DFT results

Task: estimate the optB86b-vdW result for MgSr2Zn (space group Fm-3m) (on the lattice of MgLa2Zn).
Answer: N(E) within ~0.2 eV of EF 0.626 states/eV per atom and average electron speed at the Fermi level 4.678 10⁵ m/s

Task: estimate the PBEsol result for B2CSe (space group I-42d).
Answer: me* 0.32 m_e

Task: estimate the r2SCAN result for Sr2TlGa3P4 (space group Cm) (remark: doubtful: the gap is so narrow that the bands may be inverted).
Answer: me* 0.10 m_e

Task: estimate the PBEsol result for Ca2RuIrGaSi (space group Pmm2) (+6.75% shear strain between [010] and [100]) (remark: without LO-TO splitting).
Answer: highest-frequency Γ mode without LO–TO splitting 366 1/cm